Compound  Space group  Case  Theory  Result
Hg3Pb3S4Te2  P3m1  -  r2SCAN  crystallographic density D_x 6.511 g/cc; mean NN distance 2.719 Å; a-axis length 4.487 Å; lattice parameter c 23.51 Å; mean distance between the lead site and the 4 closest atoms 2.914 Å
LaIrPd intermetallic  Imma  -  r2SCAN  crystallographic density D_x 12.53 g/cc; mean NN distance 2.885 Å; a-axis length 5.438 Å; length of lattice vector b 5.473 Å; lattice parameter c 7.797 Å; mean distance between the palladium site and the 6 closest atoms 2.734 Å
Al6PdCuLa6Si4  P-62m  -  r2SCAN  crystallographic density D_x 5.304 g/cc; mean NN distance 2.850 Å; a-axis length 7.224 Å; lattice parameter c 8.850 Å; mean distance between the palladium site and the 9 closest atoms 2.827 Å
Ru4Co2PdNi intermetallic  Amm2  -  PBEsol  crystallographic density D_x 11.49 g/cc; mean NN distance 2.540 Å; a-axis length 4.182 Å; length of lattice vector b 5.266 Å; lattice parameter c 9.018 Å; mean distance between the ruthenium site and the 12 closest atoms 2.601 Å
VMo2 intermetallic  P-3m1  -  r2SCAN  crystallographic density D_x 9.050 g/cc; mean NN distance 2.672 Å; a-axis length 4.361 Å; lattice parameter c 2.705 Å; min. NN distance for Mo 2.668 Å
ZrRuCoGa  P42/mmc  -  PBEsol  crystallographic density D_x 9.341 g/cc; mean NN distance 2.646 Å
C3H5AuIN  P21/m  -  HSE06+D3  crystallographic density D_x 3.703 g/cc; mean NN distance 1.313 Å; a-axis length 4.733 Å; length of lattice vector b 6.940 Å; lattice parameter c 10.40 Å; β (conventional cell) 95.78 degrees
SrGeBr6  Fm-3m  -  HSE06  crystallographic density D_x 3.164 g/cc; mean NN distance 2.545 Å; a-axis length 11.03 Å; average distance from the Br site to the atoms in its nearest-neighbour shell 2.474 Å
BaAgNiAl5 intermetallic  C2/m  -  r2SCAN  crystallographic density D_x 4.684 g/cc; mean NN distance 2.562 Å; a-axis length 8.365 Å; length of lattice vector b 10.21 Å; lattice parameter c 8.350 Å; β (conventional cell) 119.3 degrees
AgAu4Sn intermetallic  F-43m  -  PBEsol  crystallographic density D_x 14.66 g/cc; mean NN distance 2.881 Å; a-axis length 7.717 Å; mean distance between the gold site and the 6 closest atoms 2.729 Å
Pb8S5Se3  Cm  Cm atomic arrangement with 50% mixed pairs  r2SCAN  crystallographic density D_x 7.702 g/cc; mean NN distance 3.001 Å; a-axis length 18.66 Å; length of lattice vector b 4.279 Å; lattice parameter c 14.19 Å; β (conventional cell) 128.5 degrees
Sn2ZrHfS4Se4  C2/m  -  rev-vdW-DF2  crystallographic density D_x 5.510 g/cc; mean NN distance 2.638 Å; a-axis length 24.77 Å; length of lattice vector b 3.722 Å; lattice parameter c 6.441 Å; β (conventional cell) 105.0 degrees